{"compound": "HfTe2", "space_group": "R-3m", "system": "nanosheet, thickness of 3 layers", "method": "r2SCAN+D3(BJ)", "average nearest-neighbor distance [Å]": 2.880, "thickness between the outermost atoms [Å]": 17.42, "average layer-to-layer distance [Å]": 6.961}